{"formula": "BaTeO4", "sg": "Pbcn", "xc": "r2SCAN", "formation energy [eV/atom]": -2.0}
{"formula": "Ag31Au(SO4)8Te8", "sg": "R3", "xc": "HSEsol", "formation energy [eV/atom]": -0.7}
{"formula": "HoNi4Au", "sg": "F-43m", "xc": "r2SCAN", "shear modulus [GPa]": 74, "Young's modulus [GPa]": 194}
{"formula": "scheelite-type CaWO4", "xc": "r2SCAN", "elongation of the equilibrium shape": 1, "flatness of the equilibrium shape": 1.17, "share of the equilibrium shape on its main form of face [%]": 37, "mean surface energy of the equilibrium shape [J/m²]": 0.67, "formation energy of a 5 nm particle [eV per atom]": -2.806, "sphericity of the equilibrium shape": 0.94}
{"formula": "Na3Sc8Zr3S16", "sg": "P63/mmc", "xc": "r2SCAN", "shear modulus [GPa]": 41, "Young's modulus [GPa]": 102}
{"formula": "TeS", "sg": "P3_121", "case": "(10-11)-oriented surface", "xc": "r2SCAN+rVV10", "surface energy [J/m2]": 0.2}
{"formula": "PdSnIrSbS2", "sg": "Pca2_1", "xc": "r2SCAN+rVV10", "shear modulus [GPa]": 74, "Young's modulus [GPa]": 186}
{"formula": "Hf9GaGe4", "sg": "I4/mcm", "case": "(1 0 3)-oriented surface", "xc": "r2SCAN", "surface energy [J/m2]": 2.0}